SnSeTe (P3m1, #156), (11-20) slab, 4.1 Å slab by PBEsol → specific surface energy 0.4 J/m^2